{"compound": "monoclinic HfO₂", "space_group": "P2₁/c, #14", "system": "N_O, charge 0, spin 1/2, on the O site with 3 Hf at a mean 2.08 Å, about C1 symmetry, nucleus: N with 3 Hf at 2.10 to 2.18 Å, part of the defect and with the most spin", "method": "PBEsol on HSE06 geometries", "remark": "this charge is never the stable one", "a_iso(¹⁴N) [MHz]": 13.0, "axial part b of the ¹⁴N hyperfine interaction (A∥ = a_iso + 2b) [MHz]": 32.2, "quadrupolar coupling constant C_Q for nitrogen-14 [MHz]": 6.21, "site spin magnetisation (Voronoi-cell integration) [electrons]": 0.753}